Compound & Space group & System & Theory & Remark & Result & expt. \\
\hline
AlMoO$_{8}$Sr$_{4}$ & #65 & point defect Mo$_{\mathrm{i}}$[0], 28-atom host supercell & HSE06 hybrid DFT & - & average DOS within approximately ±0.4 eV of the Fermi level 0.003 states/eV per atom; net magnetic moment of the simulation cell (spin only) 8 Bohr magnetons & - \\
GeHfPd & #186 & point defect Ge$_{\mathrm{Pd}}$[0], 36-atom simulation cell, with respect to the elemental phases & HSE06 hybrid DFT & doubtful: it includes the strain energy of another functional's geometry & energy of formation 2.98 eV & - \\
CaPPt$_{3}$ & #107 & - & GGA-PBEsol & - & second-order elastic constant C$_{33}$ 287.7 GPa; second-order elastic constant C$_{44}$ 59.93 GPa; isotropic Poisson ratio (VRH) 0.342; longitudinal sound velocity v$_{l}$ (polycrystalline) 4.371 km s⁻¹; transverse wave speed c$_{T}$ in a polycrystalline solid 2.142 km s⁻¹; Debye characteristic temperature from elastic data 278.0 K & - \\
InPd$_{2}$Y$_{2}$ & - & film with its surfaces parallel to the (100) planes, ~8 Å thick & PBEsol+DMFT & - & largest lasting magnetic moment of any d shell in the paramagnetic regime 0.011 Bohr magnetons; largest equal-time local magnetic moment of any d shell 0.772 Bohr magnetons; quasiparticle mass renormalization 1.003 & - \\
Ag3BiTe4 & Pmn21 & (010) surface, 15.5 Å film & r2SCAN meta-GGA & - & average DOS within approximately ±0.2 eV of the Fermi level 0.522 states/eV per atom & - \\
Al$_{5}$Co$_{2}$NiRu$_{2}$(010) & #38 & thickness t = 8.1 Å & MACE-MPA-0 (machine-learned potential) & - & surface energy σ 2.16 J/m2 & - \\
AgCu$_{6}$(100) & #71 & thickness t = 6.6 Å & DFT-LDA & doubtful & average DOS within approximately ±0.2 eV of the Fermi level 0.282 states/eV per atom & - \\
Ir$_{4}$NiPdSi$_{4}$ & #12 & - & DFT-LDA & doubtful: it includes the strain energy of another functional's geometry & formation energy per atom -0.55 eV atom⁻¹ & - \\
ordered Mg$_{2.5}$Zn$_{0.5}$Ga$_{2}$(110) & #123 & thickness t = 4.7 Å & r2SCAN meta-GGA & - & average DOS within approximately ±0.2 eV of the Fermi level 0.326 states/eV per atom & - \\
U2Ni3Al & P63/mmc & (10-10) surface, 4.5 Å film & r2SCAN meta-GGA & doubtful & surface energy σ 1.74 J/m2 & - \\
Co$_{2}$GeRuSi$_{2}$ & #99 & - & GGA-PBEsol & - & magnetic moment per atom 0.13 μB/atom & - \\
Pt$_{2}$Ta(110) & #139 & thickness t = 9.5 Å & r2SCAN meta-GGA & - & surface energy σ 1.95 J/m2 & - \\
InBi (indium bismuthide) & #64 & point defect V$_{\mathrm{In}}$[0], 32-atom host supercell & HSEsol & - & average DOS within approximately ±0.4 eV of the Fermi level 0.479 states/eV per atom & - \\
HfNSc & #156 & - & rMS-RPBEl & - & average DOS within approximately ±0.2 eV of the Fermi level 0.690 states/eV per atom; average Fermi velocity 2.832 10⁵ m/s & - \\
IrRbTe$_{2}$ & #166 & point defect Ru$_{\mathrm{Ir}}$, substituted fraction x = 1/7 & SOGGA & doubtful & net magnetic moment of the simulation cell (spin only) 0.089 Bohr magnetons; largest atomic spin magnetic moment 0.027 Bohr magnetons & - \\
Ga$_{12}$Mg & #204 & point defect Ga$_{\mathrm{i}}$[0], magnesium-rich, 26 atoms/cell & OFR2 & doubtful: it includes the strain energy of another functional's geometry & energy of formation 0.46 eV & - \\
D0c AlPt$_{3}$ & - & point defect Pd$_{\mathrm{Al}}$, 12.5% Pd substitution & DFT-LDA & - & average DOS within approximately ±0.4 eV of the Fermi level 0.767 states/eV per atom & - \\
Co$_{4}$Fe(0001) & #166 & thickness t = 4.0 Å & PBEsol+DMFT & - & computed band gap 0.00 eV & - \\
Al$_{2}$C$_{2}$La(10-11) & #164 & thickness t = 5.5 Å & GGA-PBEsol & - & surface energy σ 1.39 J/m2 & - \\
Ni$_{3}$Sb$_{2}$Sn$_{2}$(010) & #8 & thickness t = 6.0 Å & r2SCAN meta-GGA & - & surface energy σ 0.96 J/m2 & - \\
delafossite cuprous aluminate & #166 & point defect Pd$_{\mathrm{Al}}$, substituted fraction x = 1/13 & vdW-DF2 & doubtful & computed largest energy gap near the Fermi level 0.860 eV & - \\
SbBrCl3 & P1 & neutral Br vacancy (site 1 of 2), 30-atom cell & RS-DDH & doubtful & computed largest energy gap near the Fermi level 1.986 eV & - \\
CGe$_{2}$Si$_{5}$(010) & #8 & thickness t = 5.5 Å & r2SCAN+D3(BJ)+SOC & doubtful: the cells may differ in a second way, such as a distortion that only some of them made, so their differences needn't come from the stated change & ionization potential 5.06 eV & - \\
cubic antiperovskite NSbSr$_{3}$ & - & - & r2SCAN meta-GGA & - & lattice parameter a 5.195 Å; D$_{calc}$ 4.722 g/cm³; mean NN distance 2.812 Å; average nearest-neighbor distance around Sb (CN = 12) 3.673 Å & a = 5.173 Å (cubic antiperovskite) \\
K2TiS3 & C2/c & - & HSE06 hybrid DFT & - & computed largest energy gap near the Fermi level 2.196 eV; computed occupied-unoccupied gap 2.196 eV & - \\
Nb$_{2}$O$_{8}$RuW(010) & #65 & thickness t = 3.4 Å & HSE06 hybrid DFT & doubtful: it includes the strain energy of another functional's geometry & surface energy σ 1.00 J/m2 & - \\
CrFe$_{2}$PtZr$_{8}$ & #21 & - & optPBE-vdW & - & average DOS within approximately ±0.4 eV of the Fermi level 1.251 states/eV per atom; near-E$_{F}$ spin polarization -1.08 % & - \\
ordered Mg$_{0.5}$Cd$_{0.5}$S$_{0.5}$Se$_{0.5}$ & #26 & point defect Te$_{\mathrm{Se}}$, substituted fraction x = 1/8 & HSE06 hybrid DFT & - & computed largest energy gap near the Fermi level 2.685 eV; computed occupied-unoccupied gap 2.685 eV & - \\
BRh$_{6}$Zn$_{5}$ & #71 & - & r2SCAN+SOC & - & average volume per atom 12.7 Å³/atom & - \\
Ta4CoSi & I422 & - & r2SCAN meta-GGA & - & lattice parameter a 6.155 Å; unit-cell parameter c 4.973 Å; D$_{calc}$ 14.29 g/cm³; mean NN distance 2.579 Å; smallest interatomic separation 2.487 Å & - \\
F$_{5}$Li$_{2}$Mn & #15 & point defect V$_{\mathrm{F}}$[0] (next to 2 Li and 1 Mn), 32-atom host supercell & r2SCAN+rVV10 & - & net magnetic moment of the simulation cell (spin only) 1 Bohr magnetons; largest atomic spin magnetic moment 4.208 Bohr magnetons & - \\
α-lead monoxide & #129 & point defect Y$_{\mathrm{Pb}}$, substituted fraction x = 1/16 & r2SCAN+rVV10 & - & lattice parameter a 3.991 Å; unit-cell parameter c 4.976 Å; average bond length at the dopant site (4 nearest neighbors) 2.186 Å; relative change in mean atomic volume -0.073 % & - \\